Computed values

We ran harmonic transition-state theory on r2SCAN+rVV10//rev-vdW-DF2 on the formation of Al(CH3)2* and H* from AlH(CH3)2* on the Al/Sc-terminated Al3Sc(111) slab with I preadsorbed at an areal density of 5.2 nm⁻² (surface cell area 1.16 nm²) (remark: the same calculation in rev-vdW-DF2 missed its lab check on clean surfaces' barriers; an adsorbed state may be short-lived) and found that its lg(k_fwd/s⁻¹) at 200 °C is 12.0, its lg(k_fwd/s⁻¹) at 300 °C is 12.1 and its lg(k_fwd/s⁻¹) at 400 °C is 12.2. When gaseous Si(nPr)F2 (name: difluoro(propyl)silicon) is calculated with binary-encounter-Bethe (BEB) theory on G0W0 levels//ωB97X-D3(BJ) (remark: not checked against measurements), the total ionization cross section at an incident electron energy of 70 eV is 13.2 Å², the total ionization cross section at an incident electron energy of 100 eV is 13.2 Å², the total ionization cross section at an incident electron energy of 200 eV is 10.9 Å², the total ionization cross section at an incident electron energy of 500 eV is 6.62 Å² and the total ionization cross section at an incident electron energy of 1000 eV is 4.07 Å². We ran PBEsol on rescaled r2SCAN geometries on brittle cleavage along a (100) sheet of Ge solutes occupying Cu lattice sites in cubic Cu (Fm-3m) (3.92 Ge atoms/nm² (1 per 4 primitive surface cells), charge-neutral supercell, cleaved between atomic layers 1.79 Å apart) (remark: not checked against measurements) and found that its relaxed work of separation W_sep (both surfaces combined) is 3.20 J/m2. We ran r2SCAN on Cd substituting for Zr in cubic ZrN (Fm-3m) (remark: not checked against measurements) and found that its heat of solution of cadmium (references: bulk Cd and bulk Zr) is 4.58 eV. When Y substituting for Hf adjacent to a H interstitial defect in orthorhombic HfO2 (Pca2_1) (charge +1, spin 1/2, about C1 symmetry, nucleus: Hf with 7 O at 2.03 to 2.31 Å, 4.53 Å from the atom with the most spin) is calculated with HSE06 (remark: the electron may be partly the host's own; the isotropic part lacks core polarization), the smallest-magnitude principal value of the ¹⁷⁷Hf hyperfine tensor is -0.29 MHz, the ¹⁷⁷Hf principal hyperfine coupling constant (middle by magnitude) is -0.46 MHz and the principal component of A(¹⁷⁷Hf) with the largest absolute value is 6.55 MHz. When an O atom (bonded to 3 In and 1 Ga at 2.02 to 2.37 Å) in a-In-Ga-O (cation ratio In:Ga = 3:1) (melt-quench model no. 6, without defects) is calculated with LAK on r2SCAN geometries (remark: such values missed their lab check; a learned potential made the glass), the oxygen-17 quadrupolar coupling C_Q is 2.42 MHz. When the gas-phase protolysis Si(CH3)3(N(CH3)2) + CH3SH → Si(CH3)3(SCH3) + HN(CH3)2 is calculated with ωB97M-V//ωB97X-D3(BJ), the Eckart tunneling correction factor for the highest transition state at 100 °C is 1, the Eckart tunneling correction factor for the highest transition state at 200 °C is 1, the Eckart tunneling correction factor for the highest transition state at 300 °C is 1 and the Eckart tunneling correction factor for the highest transition state at 400 °C is 1. When a Si dangling bond (backed by three N) near the interface of Si3N4 on GaN(1-100) (4.5 Å into the amorphous Si3N4 from interface 1) is calculated with HSE06 (remark: one site in one model; one charge is only metastable; this method missed its lab check), the trap energy E_T − E_V for the +1/-1 transition, with respect to the a-Si3N4 valence band is 2.46 eV and the energy from the +1/-1 transition level up to the amorphous Si3N4 CBM is 1.98 eV. We ran r2SCAN with semicore states on an O atom (bonded to 4 In at 2.12 to 2.37 Å) in amorphous In-Ga-Zn oxide (In:Ga:Zn = 3:1:1) (defect-free, quenched sample 7) (remark: such values missed their lab check; a learned potential made the glass) and found that its oxygen-17 quadrupolar coupling C_Q is -2.12 MHz. We ran LAK on r2SCAN geometries on an In atom (neighbours O at 2.09, 2.12, 2.18 and 2.24 Å; H at 2.09 Å; nearest metal Zn at 3.11 Å; 2.09 Å from the defect) at an O vacancy with one H 2.0 Å away (charge 0; as H on metal; the missing O was bonded to 2 In and 2 Zn; the metals nearest to the vacant site are In at 2.1 Å, In at 2.2 Å, Zn at 2.2 Å, Zn at 2.4 Å and Zn at 3.4 Å) in amorphous 2:1:1 indium-gallium-zinc oxide (remark: a learned potential made the glass; it may ionize in a larger cell; this form is never the stable one in HSE06) and found that its integrated s spin density within the atom's PAW sphere is 0.019 electrons, its l = 1 projected spin population in the atom's PAW augmentation sphere is 0.023 electrons and its d-orbital spin population in the atom's PAW sphere is 0.007 electrons. When Pt at a substitutional site adjacent to a Na interstitial defect in Si (charge -1, atom: Na with 9 Si at 2.51 to 2.85 Å and 1 Pt at 2.67 Å, part of the defect) is calculated with PBEsol ΔSCF on r2SCAN geometries (remark: such values missed their lab check, which had only other elements; the ground state's spin is unsure; one k-point can split like atoms by about 0.3 eV), the Na 1s BE shift referenced to the Na_i defect with charge +1 is -0.83 eV. We ran r2SCAN molecular dynamics on one impact of a neutral 25 eV Ar atom on single free layer of graphene (projectile launched perpendicular to the surface, aimed to miss one top-layer carbon atom by 0.76 Å and another by 0.86 Å, 0 K target, depths taken from the highest host atom, negative above it) (remark: one trajectory, not a mean) and found that its depth of the projectile at t = 1.2 fs is -3.32 Å, its depth of the projectile at t = 7.1 fs is -2.67 Å, its depth of the projectile at t = 13.1 fs is -2.02 Å, its depth of the projectile at t = 20 fs is -1.39 Å, its depth of the projectile at t = 23.6 fs is -1.15 Å and its depth of the projectile at t = 46.2 fs is -0.90 Å. We ran r2SCAN on an H atom (neighbours Ga at 1.61 Å (which has 3 O), Zn at 1.95 Å (3 O); nearest O at 2.56 and 2.61 Å) at an O vacancy holding two H (charge 0; as two H on metals; the missing O was bonded to 2 In, 1 Ga and 1 Zn; nearest metals In at 2.0 Å, Ga at 2.3 Å, Zn at 2.6 Å, In at 2.6 Å and Zn at 3.5 Å) in a-InGaZnO4 (low density, 4.75 g/cc) (remark: such values missed their lab check, which had only other elements; a learned potential made the glass; includes a lasting rearrangement of the glass) and found that its nuclear quadrupole coupling constant C_Q of ²H is 0.066 MHz and its quadrupolar asymmetry is 0.19. We ran r2SCAN on r2SCAN+rVV10 geometries on a Hf atom (bonded to 4 Cl, and to N of the surface) of intact adsorbed HfCl4 on non-crystalline Si3N4 with 4.3 F and 4.3 NH terminations per nm² (surface concentration Γ = 0.86 nm⁻²) (remark: one small patch, and a learned potential made the glass; the surface is metastable, as it has a lower form) and found that its net Bader charge of the hafnium atom in the ground state is 2.38 e, its Bader charge on core-ionised Hf, counting the hole's positive charge is 2.38 e and its Bader electrons gained by the adsorbate upon core-hole creation (overestimates the charge transfer) is 0.16. We ran rev-vdW-DF2 on the elementary step CH2CHCH2* → CH2CHCH* + H* on CoSi(100) (Co/Si termination, Si precoverage 13.7 nm⁻²) (surface cell area 1.17 nm²) (remark: the surface itself rearranges; the layer rearranges into a higher form than its reference, and a lower one may exist) and found that its length of the breaking C-H bond in the transition state is 1.90 Å, its ν_imag of the transition state (magnitude, slab frozen) is 609 cm-1, its net adsorbate charge at the transition state from Bader analysis is -2.34 e and its ΔE_ZPE‡ for the forward reaction is -0.19 eV. We ran ωB97M-V//r2SCAN+rVV10 on the reaction Ga* + 3 Hdmae(g) → Ga vacancy holding 3 H + Ga(dmae)3(g) (dmae = 2-dimethylaminoethoxide) at a top Ga atom (originally bonded to 3 O) on clean β-Ga2O3(010) (1.37 nm² surface cell) (remark: r2SCAN+rVV10 missed its lab check on which materials etch; the surface is metastable, as it has a lower form) and found that its overall reaction energy per atom removed is -3.51 eV.